Within MS2, Na2 O2 (P-62m, hexagonal) is found to have a calculated energy gap of 2.48 eV.